Computed values

Compound	Space group	Case	Theory	Remark	Result
Mg4Sb2O(001) surface	#139	film thickness 14.4 Å	GGA-PBEsol	-	work function 4.28 eV
SrCaSi	Pnma	(100) surface, 8.1 Å film	r2SCAN+D4+SOC	doubtful: it includes the strain energy of another functional's geometry	surface energy 0.73 J/m2
AgCuBr2(11-20) surface	#160	film thickness 8.4 Å	GGA-PBE	-	surface energy 0.03 J/m2
FeCo2	#164	-	GGA-PBE	-	density of states within about 0.2 eV of the Fermi level 0.974 states/eV per atom; mean Fermi velocity 3.130 10⁵ m/s; spin polarisation near the Fermi level -63.45 %; largest spin moment on one atom 2.482 μB
Al2CTe(11-20) surface	#160	film thickness 7.2 Å	GGA-PBEsol	-	mean distance to the nearest neighbour 2.092 Å; distance between the film's outermost nuclei 6.568 Å; shortest distance between two atoms 1.860 Å
La2YLuO6	#156	-	WC	doubtful: it includes the strain energy of another functional's geometry	formation energy -3.58 eV/atom
manganese antimonide (MnSb)	#194	(10-10) surface, film thickness 13.8 Å	r²SCAN	-	work function 4.70 eV
HfPtGe2	Pmn21	(100) surface, 5.8 Å film	MACE-MPA-0 (machine-learned potential)	-	surface energy 1.28 J/m2